r²SCAN run on ZnIr2Zr (space group P4/mmm, no. 123) finished: ΔEf = -0.7 eV per atom
r²SCAN run on (001)-oriented V4BaO10 surface (space group C2/m, no. 12) finished: valence band maximum below the vacuum level = 5.5 eV
r²SCAN run on (331)-oriented AlPt2Mg surface (space group Fm-3m, no. 225) finished: specific surface energy = 1.3 J/m2
r²SCAN run on RbBa2Pt8 (space group Cm) finished: energy relative to competing phases = 58 meV/atom
r2SCAN, harmonic run on CuSrAs (space group P6_3/mmc, no. 194) finished: lowest Γ-point optical phonon frequency (r2SCAN, negative if imaginary) = 80 cm-1, highest zone-centre mode frequency from r²SCAN, neglecting LO–TO splitting = 198 cm-1, lowest r2SCAN phonon frequency at zone-boundary points q = G/2 (negative if imaginary) = 49 cm-1, frequency of the most unstable phonon mode from r2SCAN (negative, or 0 if all modes are stable) = 0 cm-1, phonon cutoff frequency from r2SCAN = 217 cm-1, r²SCAN mean phonon frequency = 133 cm-1
r2SCAN+U run on (100)-oriented γ′-V2O5 surface (space group Pnma, no. 62), on: cation finished: energy of adsorption of H2O at a metal or metalloid ion site = -0.81 eV, energy of adsorption of NH3 at a metal or metalloid ion site = -1.09 eV, adsorption energy difference (H2O minus NH3) at a metal or metalloid cation site = 0.27 eV
r²SCAN run on Sn16Au4Pd11Os (space group C2/m, no. 12) finished: calculated energy gap = 0.0 eV
r²SCAN run on GaHfNi2 (space group P6_3/mmc, no. 194), elements: metals finished: E_form of the lowest-energy stoichiometric antisite pair = 1.40 eV
r²SCAN run on MgRu8Zn (space group P2/m) finished: net spin moment = 0.0 μB/atom
HSE06 run on LaGdUO6 (space group P-3m1) finished: calculated direct band gap = 3.22 eV
r²SCAN run on GaZn2Ti (space group P4/mmm, no. 123), ISPIN = 1 finished: ΔEf = -0.4 eV per atom
r2SCAN+rVV10 run on Tb2PbI2 (space group P-3m1, no. 164) finished: bulk modulus B = 25 GPa